crystal  space group  functional  K_0 [GPa]
TiNbSe₄  P-3m1  rev-vdW-DF2  40